Q: What does BEEF-vdW give for Br2Pb2S (R-3m)?
A: The single-crystal elastic constant C13 is 9.72 GPa, the single-crystal elastic constant C33 is 19.72 GPa, the single-crystal elastic constant C44 is 4.71 GPa and the Poisson's ratio (Voigt–Reuss–Hill average) is 0.298.